Computed values

At the DFT-r2SCAN level, orthorhombic Cu₅RuWNb (Pmm2) (remark: doubtful: the average over energy may be far from the value at the Fermi level itself, and can even change the other way) shows a density of states within about 0.2 eV of the Fermi level of 0.950 states/eV per atom. According to DFT-PBEsol, triclinic PbAg₂CaSSe₃ (P1) (at 2 GPa) has a density of states within about 0.2 eV of the Fermi level of 0.469 states/eV per atom. At the BEEF-vdW level, cubic Ta₃Ti (Fm3̄m) shows a density of states within about 0.2 eV of the Fermi level of 1.790 states/eV per atom and a mean Fermi velocity of 4.019 10⁵ m/s. According to DFT-PBEsol, Au3InBi (P3m1) (+1% biaxial strain in the (0001) plane) has a density of states within about 0.2 eV of the Fermi level of 0.347 states/eV per atom and a mean in-plane stress, positive in tension of 1.251 GPa. At the HSEsol level, tetragonal Co₂NbTiSi₄ (P4̄m2) (remark: doubtful: the average over energy may be far from the value at the Fermi level itself, and can even change the other way) shows a density of states within about 0.2 eV of the Fermi level of 0.452 states/eV per atom. According to r2SCAN+rVV10, monoclinic SnCu₄Pt₃ (C2/m) (fixed Pt₃Pd₄Sn cell) has a density of states within about 0.2 eV of the Fermi level of 0.334 states/eV per atom. At the DFT-r2SCAN level, rhombohedral AlCo₂Fe₂ (R3̄m) shows a density of states within about 0.2 eV of the Fermi level of 0.423 states/eV per atom, a spin polarisation near the Fermi level of -26.58 %, a shear modulus (Hill average) of 107.3 GPa, a Young's modulus (Hill average) of 267.0 GPa, an elastic constant C11 of 349.2 GPa and an elastic constant C12 of 95.34 GPa. At the r2SCAN+SOC level, orthorhombic PtV₂Ta₆ (Immm) shows a density of states within about 0.2 eV of the Fermi level of 0.833 states/eV per atom. According to optB86b-vdW, Cd2LaRh (Cmcm) has a density of states within about 0.2 eV of the Fermi level of 0.569 states/eV per atom. At the BLYP level, La3RhCd3Sn2 (P-62m) shows a density of states within about 0.2 eV of the Fermi level of 0.477 states/eV per atom. According to v2-sregTM, tetragonal Al₃NiRhPt (P4mm) (uniaxial strain ∥ [110]: +2.4%, transverse dimensions constant) has a density of states within about 0.2 eV of the Fermi level of 0.389 states/eV per atom. At the v2-sregTM level, rhombohedral Y₅P₄Sb (R3̄m) shows a density of states within about 0.2 eV of the Fermi level of 0.150 states/eV per atom.